First-principles data

formula & symmetry & system & method & remark & result \\
\hline
zirconium(IV) fluoride & I4$_{1}$/amd & Sb$_{Zr}$, site fraction 1/8 & HSE06 hybrid DFT & - & calculated widest gap in the density of states around E$_{F}$ 3.350 eV; calculated gap between the highest occupied and lowest unoccupied levels 1.605 eV; total magnetization of the cell 1 μB; maximum spin magnetic moment on a single atom 0.269 μB \\
In$_{4}$N$_{3}$P & P3m1 & Sn$_{In}$ (site 2 of 4), site fraction 1/16 & r2SCAN-L & doubtful: it includes the strain energy of another functional's geometry & ΔE$_{sub}$ 0.75 eV \\
LaAuCu4 & F-43m & neutral Au-on-Cu antisite, 24-atom cell, from the pure elements & HSE06 hybrid DFT & doubtful: it includes the strain energy of another functional's geometry & formation energy E$_{f}$ -0.39 eV \\
Fe$_{6}$Ga(0001) slab & R$\bar{3}$m & slab thickness = 17.1 Å & r2SCAN+rVV10 & - & density of states N(E) averaged over approximately E$_{F}$ ± 0.2 eV 0.509 states/eV per atom; maximum spin magnetic moment on a single atom 3.221 μB \\
PoSe$_{3}$ & Im$\bar{3}$m & - & HSE12s & - & calculated band gap 0.00 eV \\
CoLaO$_{6}$Po(11$\bar{2}$0) slab & P312 & slab thickness = 5.2 Å & vdW-DF2 & - & maximum spin magnetic moment on a single atom 1.185 μB \\
gallium(II) oxide(001) slab & P4$_{1}$2$_{1}$2 & slab thickness = 9.0 Å & r2SCAN meta-GGA & - & calculated band gap 0.00 eV \\
SSe$_{3}$SnTi & Pm & isolated sheet, 1-layer-thick film & rev-vdW-DF2 & - & density of states N(E) averaged over approximately E$_{F}$ ± 0.2 eV 0.211 states/eV per atom \\
In$_{2}$N$_{2}$ScY$_{5}$ & I4/mmm & - & r2SCAN meta-GGA & - & crystallographic density D$_{x}$ 5.766 g/cm^3; average nearest-neighbour interatomic distance 2.544 Å; a-axis lattice constant 6.794 Å; unit-cell parameter c 9.323 Å; average distance d$_{avg}$ from Sc to the 2 nearest atoms 2.234 Å; average distance d$_{avg}$ from Y to the 2 nearest atoms 2.409 Å \\
CuInY$_{4}$(010) slab & P2$_{1}$/m & slab thickness = 7.0 Å & r2SCAN meta-GGA & - & average nearest-neighbour interatomic distance 2.931 Å; distance between the top and bottom atomic planes of the slab 6.531 Å; minimum interatomic distance 2.758 Å \\
Ge$_{2}$InSr$_{5}$ & Fmmm & neutral Ge$_{In}$, simulation box of 32 atoms & r2SCAN meta-GGA & - & average outward breathing displacement of the defect's nearest neighbours -0.109 Å; max. displacement of host atoms 0.165 Å \\
L12 Rh$_{3}$Ti & - & Mn$_{Ti}$, site fraction 1/8 & r2SCAN meta-GGA & - & density of states N(E) averaged over approximately E$_{F}$ ± 0.4 eV 0.856 states/eV per atom; spin polarization around the Fermi energy 4.88 %; total magnetization of the cell 2.571 μB; maximum spin magnetic moment on a single atom 3.844 μB \\